DFT results

## Ba₃Ti₃O₁₂B₂ (101̄1) surface [P6̄2m, No. 189]
r²SCAN results
surface energy: 0.93 J/m²

## rock salt SrPo
HSE06 results
calculated band gap: 2.21 eV

## GaCuSi₂N₄ [Pc, No. 7]
HSE06 results
calculated band gap: 3.29 eV

## GaAlTeO6 [P42nm]
HSE06 results
energy of formation: -1.87 eV per atom

## V₅K₃O₁₄ [P1̄, No. 2]
r²SCAN+rVV10 results
shear modulus: 8 GPa
Young's modulus: 21 GPa

## OsTh₄CSb₂ (101̄0) surface [P3̄m1, No. 164]
r²SCAN results
surface energy: 0.98 J/m²

## ordered Rb₀.₂₅K₀.₇₅Si₂ [P6/mmm, No. 191]
r²SCAN results
least plasma energy over polarisations: 1.48 eV
ratio of the second-greatest to the greatest of the three principal plasma energies: 1
share of sunlight that a flat surface absorbs: 55 %
transmittance of daylight through a film 10 nm thick: 92 %
plasmonic quality −ε1/ε2 at 633 nm: 0.00
reflectance at 633 nm: 9 %

## AlIn₃GeSiAs₄ [Cm, No. 8]
HSE06 results
calculated least direct gap: 1.06 eV

## VAlO₄ [C222₁, No. 20]
r²SCAN+U results
net moment: 0.00 μB per atom

## Nb₅Ti₃Al₃Li₄O₂₅ [Cm, No. 8], NM calculation
r²SCAN results
density: 3.99 g/cm³
cohesive energy: 6.28 eV/atom

## ScTiNi2 [P4/mmm]
r²SCAN results
net moment: 0.00 μB per atom

## Be₂Ti₆BC₆ [R3̄m, No. 166]
PBEsol results
bulk modulus: 243 GPa

## chalcopyrite AlCuS₂ [I4̄2d, No. 122], gap: HSE06, wavelength: 193, period: 100, width: 30, height: 150
r²SCAN with the gap of HSE06, with independent particles results
film's refractive index n at 193 nm: 2.32
film's extinction coefficient k at 193 nm: 1.08

## Sm3VO7 [P21/c]
r²SCAN results
density: 6.44 g/cm³
energy above competing phases: 28 meV/atom

## Fe₂GeN₃ [Cmc2₁, No. 36]
r²SCAN results
volume: 11.3 Å³ per atom

## trirutile-type Ta₂MgO₆
r²SCAN results
energy of formation: -3.13 eV per atom

## CuO [P1̄, No. 2]
r²SCAN+U results
bulk modulus: 132 GPa

## LiCrTe₂O₆ (0001) surface [P3, No. 143]
r²SCAN+U results
surface energy: 0.45 J/m²

## P₂S₃ [Pnn2, No. 34]
r²SCAN+rVV10 results
shear modulus: 11 GPa
Young's modulus: 29 GPa

## V₂LiCsSi₄O₁₂ [C2/m, No. 12]
r²SCAN+U results
volume: 12.6 Å³ per atom

## Ca2ScO3 [Immm]
r²SCAN results
phonon-limited resistivity at 300 K along the best direction: 21.90 μΩ cm

## ordered BeTe₀.₈Se₀.₂ [I4̄m2, No. 119], temperature: 300
r²SCAN+rVV10 results
lattice thermal conductivity along c at 300 K by the Boltzmann equation in r2SCAN: 27.42 W/(m K)

## AlSbO₄ [Cmmm, No. 65], temperature: 300
r²SCAN results
lattice thermal conductivity in its best direction at 300 K by the Boltzmann equation in r2SCAN: 58.40 W/(m K)
mean lattice thermal conductivity with one isotope of each element at 300 K by the Boltzmann equation in r2SCAN: 44.40 W/(m K)
share of the heat-carrying phonons' scattering that is by four-phonon collisions at 300 K by the Boltzmann equation in r2SCAN: 2.5 %
free path beyond which half of the heat is carried at 300 K by the Boltzmann equation in r2SCAN: 72.5 nm
lattice thermal conductivity along a at 300 K by the Boltzmann equation in r2SCAN: 27.71 W/(m K)
lattice thermal conductivity along b at 300 K by the Boltzmann equation in r2SCAN: 45.66 W/(m K)

## Mn2Co4GeSi [P4/mmm]
r²SCAN results
volume: 11.2 Å³ per atom